First-principles data

Formula & Space group & Case & measured & Method & Remark & Result \\
\hline
Be$_4$ZnSe$_5$ & I-4m2, no. 119 & - & - & r²SCAN0 & - & calculated band gap 4.44 eV \\
ZrRhSb & F-43m, no. 216 & - & - & r2SCAN & - & volume 20.8 Å³ per atom \\
Zn$_6$S$_5$Te & Cm, no. 8 & +2% uniaxial deformation along [010] & - & PET-OMat-S (machine-learned potential) & - & lowest optical phonon at the zone centre (negative if imaginary) 45.47 cm⁻¹ \\
NaYAs$_2$O$_7$ & C2, no. 5 & -1% uniaxial deformation along [100] & - & PET-OMAD-S (machine-learned potential) & - & energy relative to the unstrained cell 0.364 meV/atom; uniaxial stress, positive in tension -0.794 GPa \\
CaZrIr$_2$ & P4/mmm, no. 123 & - & - & MACE-MPA-0 (machine-learned potential) & - & lowest optical phonon at the zone centre (negative if imaginary) 76.57 cm⁻¹ \\
CdSn$_3$O$_4$ & Amm2, no. 38 & biaxial ε$_∥$ = +1%, (001) plane & - & v2-sregTM & - & density of states within about 0.2 eV of the Fermi level 0.045 states/eV per atom \\
Zr2AlN & R-3m & on the lattice of Ti2AlN & - & BLYP & - & density of states within about 0.2 eV of the Fermi level 0.312 states/eV per atom; mean Fermi velocity 5.068 10⁵ m/s \\
MnCu$_5$ & Cmmm, no. 65 & - & - & PBEsol & - & volume 11.7 Å³ per atom \\
HfPdCuGa$_2$ & I-4m2, no. 119 & using the HfPdCuSi$_2$ cell parameters & - & PET-OMat-S (machine-learned potential) & - & lowest optical phonon at the zone centre (negative if imaginary) 99.84 cm⁻¹ \\
BaZnOSe & P63mc & - & - & MACE-MPA-0+D3(BJ) (machine-learned potential) & - & volume 23.0 Å³ per atom \\
AlB$_4$N$_5$ & I-4, no. 82 & - & - & PBEsol & - & bulk modulus 333 GPa \\
NbWMoC$_3$ & Cm, no. 8 & - & - & BEEF-vdW & - & calculated band gap 0.00 eV \\
CdPbAs$_2$ & P-4m2, no. 115 & - & - & r2SCAN & - & density of states within about 0.2 eV of the Fermi level 0.121 states/eV per atom \\
Zn3Ga3Si2TaO14 & P321 & - & - & DSH+SOC & - & calculated band gap 5.93 eV \\
Ba2SrCaCu & P4/mmm & - & - & vdW-DF-cx & - & energy of formation 0.11 eV per atom \\
Li$_3$Au$_3$H$_4$F$_2$ & Cm, no. 8 & - & - & PBEsol & - & bulk modulus 46 GPa \\
TiSeTe & P3m1 & - & TiSeTe (CdI2 type, P-3m1): density 5.79 g/cm³ (X-ray diffraction) & r²SCAN+rVV10 & - & density 5.678 g/cm³; mean distance to the nearest neighbour 2.617 Å; lattice constant a 3.655 Å; lattice constant c 6.430 Å; mean distance from the Ti site to its 6 nearest neighbours 2.659 Å \\
Mg$_3$VO$_4$ & P2/c, no. 13 & biaxial ε$_∥$ = -3.6%, (100) plane & - & r²SCAN+SOC & - & net moment 0.00 μB per atom \\
AlB2-type VB$_2$ & - & [0001]–[1-100] shear strain: +1.5% & - & HSE06 & - & lowest optical phonon at the zone centre (negative if imaginary) 479.8 cm⁻¹ \\
MgRhPdZn & F-43m, no. 216 & - & - & HSE06 & - & density of states within about 0.2 eV of the Fermi level 0.199 states/eV per atom; mean Fermi velocity 9.166 10⁵ m/s; shear modulus (Hill average) 69.33 GPa; Young's modulus (Hill average) 178.4 GPa; elastic constant C11 210.4 GPa; elastic constant C12 103.6 GPa \\
NbFe$_4$Pd & F-43m, no. 216 & - & - & WC & - & density of states within about 0.2 eV of the Fermi level 1.077 states/eV per atom; spin polarisation near the Fermi level -37.98 %; largest spin moment on one atom 1.917 μB \\
W$_5$MoAl$_2$ & P-4m2, no. 115 & - & - & PBEsol & - & density of states within about 0.2 eV of the Fermi level 0.422 states/eV per atom; shear modulus (Hill average) 147.1 GPa; Young's modulus (Hill average) 371.8 GPa; elastic constant C11 527.2 GPa; elastic constant C12 127.9 GPa; elastic constant C13 135.7 GPa \\
BaSrScNbO$_6$ & Cm, no. 8 & +1% biaxial strain parallel to (001), zero out-of-plane strain & - & HSE06 & - & calculated band gap 4.31 eV \\
Sn2ClF5 & I4mm & - & - & HSE06 & without LO-TO splitting & top optical phonon 551 cm⁻¹ \\